Calculated properties

With r2SCAN, we obtain for a Rh-on-Co substitution (site 1 of 2) in Sc₄FeCo₃ intermetallic in I4/mmm (1-in-12 replacement) a substitutional energy of -1.56 eV.
Calculations on Te substituting for B in Ni2B in I4/mcm (1 in 8) with MACE-MPA-0 (machine-learned potential) yield a substitutional energy of 3.34 eV.
With LDA, we obtain for a Ba-on-Y substitution (15-fold site) in Mn5Si3-type Y₅Si₃ (1-in-20 replacement) (remark: doubtful: it includes the strain energy of another functional's geometry) a substitutional energy of 1.57 eV.
With r2SCAN+SOC, we obtain for P substituting for S (4-fold site) in MgTa2S4 in Imm2 (1 in 20) (remark: doubtful: it includes the strain energy of another functional's geometry) a substitutional energy of 1.57 eV.